HSE06-D3(BJ)//r2SCAN+rVV10 run on W native oxide, modeled as a-WO3 with 4.1 OH/nm², reaction O-[C3H9Si]* + HfCl4 → O-HfCl3* + [C3H9Si]Cl at a full inhibitor layer of (dimethylamino)trimethylsilane (bound by SiMe3(NMe2) + H* → SiC3H9* + C2H7N; 2.7 per nm²), 1.46 nm² periodic slab model (remark: not checked against measurements; one patch of a glass that a learned potential made) finished: reaction energy (from the separated reactants to the adsorbed products) = 0.67 eV, reaction energy (from the separated reactants to the separated products) = 0.02 eV
r2SCAN meta-GGA run on amorphous indium gallium zinc oxide with an atomic ratio of In:Ga:Zn = 1:1:4, O atom (neighbours Zn at 2.02 Å (which has 3 O), In at 2.05 Å (4 O), In at 2.07 Å (5 O); 2.37 Å from the defect) at an O vacancy holding two H (charge +1; as two H on metals; the missing O was bonded to 1 In and 3 Zn; nearest metals Zn at 1.8 Å, Zn at 1.9 Å, Zn at 2.1 Å, In at 2.6 Å and Ga at 3.2 Å) (remark: a learned potential made the glass; this form is never the stable one in HSE06) finished: net s spin on the atom (in its PAW sphere) = 0.006 electrons, net p spin on the atom (in its PAW sphere) = 0.086 electrons
PBEsol + Boltzmann transport with a constant mean free path run on fcc YH2, structure optimized with r2SCAN (remark: the same calculation in r2SCAN missed its lab check) finished: ordinary weak-field Hall coefficient at 295 K (negative if electron-like) = 0.128 ×10⁻¹⁰ m³/C
transition-state theory on rev-vdW-DF2//r2SCAN+rVV10 run on bare Cu(111), dicarbonyl(methylcyclopentadienyl)(nitrosyl)molybdenum adsorbed, 0.88 nm² cell (remark: this method missed its lab check on desorption) finished: Arrhenius activation energy of molecular desorption (250 °C) = 0.68 eV, log10 of the rate constant of molecular desorption in s⁻¹ (150 °C) = 10.1, log10 of the rate constant of molecular desorption in s⁻¹ (250 °C) = 11.7, log10 of the rate constant of molecular desorption in s⁻¹ (350 °C) = 12.8